Mo2In2C [P63/mmc] | PET-OMAD-S (machine-learned potential) | elastic constant C44 27.17 GPa | ν (Hill average) 0.339 | longitudinal sound velocity vl (polycrystalline) 4.652 km/s | polycrystalline transverse sound velocity 2.298 km/s | elastic Debye temperature θD 302.9 K
D019 Fe3Ga, -3% biaxial strain in the (0001) plane, other dimensions held | PBEsol+DMFT | calculated Eg 0.0 eV
MoReS4 [P-6m2, no. 187], at 1 GPa | HLE17 | magnetic moment 0.1 Bohr magnetons per atom
In3GaTeSe2S [P2/m] | rev-vdW-DF2 | calculated Eg^dir 0.174 eV